Computed values

At the DLPNO-CCSD(T)/CBS//B3LYP-D4 plus ωB97M-V/SMD solvation level, the wet-etch reaction in which aqueous HF2⁻ breaks the Si-Si bond of silicon modeled as a Si(SiH3)2F-SiH3 cluster (3 further explicit waters, etchant at 1 mol/L, associative path) (remark: this method missed its lab check; the change with temperature is unreliable; B3LYP-D4 and ωB97M-V disagree, so the saddle may be misplaced) shows a log10 k (Eyring, per bond, k in s⁻¹, 80 °C, 1 M etchant) of -2.2. At the DLPNO-CCSD(T)/CBS//B3LYP-D4 plus ωB97M-V/SMD solvation level, the aqueous cleavage of the Si-O bond of Si(CH3)3-OSiH3 (a cluster model of a low-k organosilicate) by acid hydrolysis with H3O⁺ (3 further explicit waters, etchant at 1 mol/L, direct path with no adduct) (remark: this method missed its lab check; the change with temperature is unreliable; probably too high, as the hydronium must stay beside the bond) shows a log10 k (Eyring, per bond, k in s⁻¹, 80 °C, 1 M etchant) of -3.2 and a log10 k (Eyring, per bond, k in s⁻¹, 160 °C, 1 M etchant) of -1.6. According to ωB97M-V/C-PCM//B3LYP-D4, aqueous Si–C hydrolysis by H2O in SiC or SiCO modeled as a SiF3-CH2SiH3 cluster (3 further explicit waters, in pure water, associative path) (remark: this method missed its lab check; the change with temperature is unreliable) has a decadic logarithm of the Eyring–Polanyi rate per bond in s⁻¹ at 80 °C in neat water of -11.9 and a decadic logarithm of the Eyring–Polanyi rate per bond in s⁻¹ at 160 °C in neat water of -8.9. According to ωB97M-V/C-PCM//B3LYP-D4, acid attack by aqueous H3O⁺ on the silicon nitride model cluster Si(NH2)2F-NHSiH3 with hydrolysis of its Si–N bond (3 further explicit waters, etchant at 1 mol/L, associative path) (remark: this method missed its lab check; the change with temperature is unreliable; probably overstates the barrier, as another protonated group would leave first; ωB97M-V's Si-N barriers are far below those from measured etch rates) has a log10 k (Eyring, per bond, k in s⁻¹, 80 °C, 1 M etchant) of 6.4 and a log10 k (Eyring, per bond, k in s⁻¹, 160 °C, 1 M etchant) of 7.3. At the PBE0-D3(BJ)/SMD//B3LYP-D4 level, the aqueous cleavage of the In-O bond of In(OH)2(H2O)-OSn(OH)3 (a cluster model of an oxide of In, Ga, Zn or Sn, such as IGZO or ITO) by HF with H3O⁺ (3 further explicit waters, etchant at 1 mol/L, its parts already together, a path on which the metal first binds the new group) (remark: this method missed its lab check; the change with temperature is unreliable; the metal has fewer neighbors than in many solids, so may react far more easily than its film; the metal may hold too few waters; ωB97M-V's barriers on metals are below measured ones; forms with a further bridge, which can be much lower, were left out) shows a log10 of the Eyring rate constant per bond (s⁻¹) at 80 °C and 1 M preassociated etchant of 5.9. According to r2SCAN-D4/SMD//B3LYP-D4, the aqueous oxidation of the Ge-Si bond of Ge(OSiH3)3-SiH3 (a cluster model of SiGe under its native oxide) by H2O2 (3 further explicit waters, etchant at 1 mol/L, multistep oxidation) (remark: this method missed its lab check; the change with temperature is unreliable; ωB97M-V's barriers for Ge and SiGe are far above those from measured etch rates) has a log10 k (Eyring, per bond, k in s⁻¹, 80 °C, 1 M etchant) of 1.9. According to LC-ωPBE-D3(BJ)/SMD//B3LYP-D4, Si(OSiH3)2F–OSiH3 + H2O (aqueous Si–O cleavage assisted by H2SO4, SiO2 cluster model) (3 further explicit waters, etchant at 1 mol/L, its parts already together, associative path) (remark: this method missed its lab check; the change with temperature is unreliable) has a log10 of the Eyring rate constant per bond (s⁻¹) at 80 °C and 1 M preassociated etchant of 0.9 and a log10 of the Eyring rate constant per bond (s⁻¹) at 160 °C and 1 M preassociated etchant of 1.2. According to DLPNO-CCSD(T)/CBS//B3LYP-D4 plus ωB97M-V/SMD solvation, HF2⁻-induced rupture of the Si–Cl bond of SiH3-Cl in aqueous media (3 further explicit waters, etchant at 1 mol/L, associative path) (remark: this method missed its lab check; the change with temperature is unreliable; rough, as its top isn't a saddle) has a log10 k (Eyring, per bond, k in s⁻¹, 80 °C, 1 M etchant) of 7.8. According to ωB97M-V/C-PCM//B3LYP-D4, the aqueous cleavage of the Si-N bond of Si(OH)3-NHSiH3 (a cluster model of silicon nitride) by HF2⁻ with NH4⁺ (3 further explicit waters, etchant at 1 mol/L, its parts already together, associative path) (remark: this method missed its lab check; the change with temperature is unreliable; ωB97M-V's Si-N barriers are far below those from measured etch rates) has a log10 of the Eyring rate constant per bond (s⁻¹) at 80 °C and 1 M preassociated etchant of 3.3. According to LC-ωPBE-D3(BJ)/SMD//B3LYP-D4, SiF3–CH3 + F⁻(aq) (Si–C cleavage, low-k OSG cluster model) (3 further explicit waters, etchant at 1 mol/L, associative path) (remark: this method missed its lab check; the change with temperature is unreliable) has a log10 k (Eyring, per bond, k in s⁻¹, 80 °C, 1 M etchant) of -8.0. At the r2SCAN-D4/SMD//B3LYP-D4 level, the aqueous cleavage of the Si-O bond of SiF-O at a corner of the cage Si4O6, whose other corners bear H (a cluster model of SiO2) by OH⁻ (3 further explicit waters, etchant at 1 mol/L, associative path) (remark: this method missed its lab check; the change with temperature is unreliable) shows a log10 k (Eyring, per bond, k in s⁻¹, 80 °C, 1 M etchant) of 6.0. According to LC-ωPBE-D3(BJ)/SMD//B3LYP-D4, the reaction of the HF2⁻ anion with SiF3–OSi(OH)2F (model compound for SiO2) that cleaves the Si–O linkage in water (3 further explicit waters, etchant at 1 mol/L, associative path) (remark: this method missed its lab check; the change with temperature is unreliable) has a log10 k (Eyring, per bond, k in s⁻¹, 80 °C, 1 M etchant) of 9.0. At the ωB97M-V/C-PCM//B3LYP-D4 level, the nucleophilic cleavage of the Si–Si bond by HO2⁻(aq) (O–O intact) in the silicon model cluster Si(OH)3-SiH3 (3 further explicit waters, etchant at 1 mol/L, associative path) (remark: this method missed its lab check; the change with temperature is unreliable) shows a log10 k (Eyring, per bond, k in s⁻¹, 80 °C, 1 M etchant) of 7.6. At the r2SCAN-D4/SMD//B3LYP-D4 level, the aqueous reaction of the OH⁻ ion with Hf(OH)3-NHHf(OH)3 (a model cluster for the oxidised surface of hafnium nitride) that breaks the Hf–N bond (3 further explicit waters, etchant at 1 mol/L, hydrolysis) (remark: this method missed its lab check; the change with temperature is unreliable; the metal has fewer neighbors than in many solids, so may react far more easily than its film; the metal may hold too few waters; ωB97M-V's barriers on metals are below measured ones; forms with a further bridge, which can be much lower, were left out) shows a log10 k (Eyring, per bond, k in s⁻¹, 80 °C, 1 M etchant) of 6.7. At the r2SCAN-D4/SMD//B3LYP-D4 level, the aqueous cleavage of the Si-N bond of Si(NH2)3-N(SiH3)2 (a cluster model of silicon nitride) by HO2⁻ (keeping its O-O bond) (3 further explicit waters, etchant at 1 mol/L, associative path) (remark: this method missed its lab check; the change with temperature is unreliable; ωB97M-V's Si-N barriers are far below those from measured etch rates) shows a log10 k (Eyring, per bond, k in s⁻¹, 80 °C, 1 M etchant) of 2.4. At the ωB97M-V/C-PCM//B3LYP-D4 level, the aqueous cleavage of the Si-O bond of Si(OH)3-OSiH3 (a cluster model of SiO2) by water (2 further explicit waters, in pure water, associative path) (remark: this method missed its lab check; the change with temperature is unreliable) shows a decadic logarithm of the Eyring–Polanyi rate per bond in s⁻¹ at 80 °C in neat water of -4.4 and a decadic logarithm of the Eyring–Polanyi rate per bond in s⁻¹ at 160 °C in neat water of -3.2. At the DLPNO-CCSD(T)/CBS//B3LYP-D4 plus ωB97M-V/SMD solvation level, the aqueous cleavage of the Si-C bond of Si(OH)3-CH3 (a cluster model of a low-k organosilicate) by water (helped by NH3) (3 further explicit waters, etchant at 1 mol/L, associative path) (remark: this method missed its lab check; the change with temperature is unreliable) shows a log10 k (Eyring, per bond, k in s⁻¹, 80 °C, 1 M etchant) of -14.0. At the r2SCAN-D4/SMD//B3LYP-D4 level, the aqueous cleavage of the Si-O bond of Si(OH)2-O in the ring Si(OH)2O(Si(OH)2O)2 (a cluster model of strained SiO2) by HF2⁻ (3 further explicit waters, etchant at 1 mol/L, associative path) (remark: this method missed its lab check; the change with temperature is unreliable) shows a log10 k (Eyring, per bond, k in s⁻¹, 80 °C, 1 M etchant) of 5.7. At the PBE0-D3(BJ)/SMD//B3LYP-D4 level, the aqueous cleavage of the Si-Si bond of SiH2F-SiH3 (a cluster model of silicon) by F⁻ (3 further explicit waters, etchant at 1 mol/L, associative path) (remark: this method missed its lab check; the change with temperature is unreliable; rough, as its top isn't a saddle) shows a log10 k (Eyring, per bond, k in s⁻¹, 80 °C, 1 M etchant) of 0.4. At the LC-ωPBE-D3(BJ)/SMD//B3LYP-D4 level, acid hydrolysis of the Si–N bond of Si(OH)2-NH in the Si(OH)2NH(SiH2NH)3 ring (silicon nitride cluster model) with H3O⁺ in aqueous solution (3 further explicit waters, etchant at 1 mol/L, associative path) (remark: this method missed its lab check; the change with temperature is unreliable; ωB97M-V's Si-N barriers are far below those from measured etch rates) shows a log10 k (Eyring, per bond, k in s⁻¹, 80 °C, 1 M etchant) of 4.8 and a log10 k (Eyring, per bond, k in s⁻¹, 160 °C, 1 M etchant) of 4.3. At the PBE0-D3(BJ)/SMD//B3LYP-D4 level, the oxidative attack of H2O2 on the Si–Ge bond of the Si(OH)3–GeH3 cluster model of SiGe in water (3 further explicit waters, etchant at 1 mol/L, multistep oxidation) (remark: this method missed its lab check; the change with temperature is unreliable; ωB97M-V's barriers for Ge and SiGe are far above those from measured etch rates) shows a log10 k (Eyring, per bond, k in s⁻¹, 80 °C, 1 M etchant) of -0.5. At the r2SCAN-D4/SMD//B3LYP-D4 level, the cleavage of the Zn–O bond in the Zn(OH)(H2O)2–OIn(OH)2(H2O) cluster (a model of In, Ga, Zn or Sn oxide, e.g. IGZO or ITO) by aqueous HF2⁻ (3 further explicit waters, etchant at 1 mol/L, a path on which the metal first binds the new group) (remark: this method missed its lab check; the change with temperature is unreliable; the metal has fewer neighbors than in many solids, so may react far more easily than its film; the metal may hold too few waters; ωB97M-V's barriers on metals are below measured ones; forms with a further bridge, which can be much lower, were left out) shows a log10 k (Eyring, per bond, k in s⁻¹, 80 °C, 1 M etchant) of 7.2. According to ωB97M-V/C-PCM//B3LYP-D4, OH⁻-induced rupture of the Si–F bond of Si(OH)3-F in aqueous media (3 further explicit waters, etchant at 1 mol/L, associative path) (remark: this method missed its lab check; the change with temperature is unreliable) has a log10 k (Eyring, per bond, k in s⁻¹, 80 °C, 1 M etchant) of 5.6. According to LC-ωPBE-D3(BJ)/SMD//B3LYP-D4, the reaction of the OH⁻ anion with GeH2(OH)–TeGeH3 (model compound for GeTe) that cleaves the Ge–Te linkage in water (3 further explicit waters, etchant at 1 mol/L, direct path with no adduct) (remark: this method missed its lab check; the change with temperature is unreliable) has a log10 k (Eyring, per bond, k in s⁻¹, 80 °C, 1 M etchant) of 3.4.